First-principles data

Si-terminated fluorite CoSi2(111) with 8.2 F atoms per nm², deposited at random and annealed, mean of 2 samples, cut with its top layer 0.77 Å above the next (Co) layer, 147 Å² surface cell / DFT (r2SCAN) / mean Co–F bond distance across the interface between added atoms and substrate: 2.22 Å / mean Si–F bond distance across the interface between added atoms and substrate: 1.60 Å